Q: What does r2SCAN+rVV10 give for a 180° domain wall of (100) orientation in HfO2 in its polar orthorhombic Pca2_1 structure (with the tetragonal pattern reversed and the polar layers in register, strained across the polar axis by 0% along a and +3% along b)?
A: The mean bond length of Hf (inside a domain) is 2.157 Å, the mean bond length of Hf (at the wall) is 2.163 Å and the mean bond length of Hf (at the moving wall's transition state) is 2.158 Å.